| Crystal | Symmetry | Method | Formation energy [eV per atom] |
|---|---|---|---|
| NaNb3B8 | Fmmm | DFT-r2SCAN | -0.57 |
| SrHgSiS4 | Ama2 | DFT-r2SCAN | -1.16 |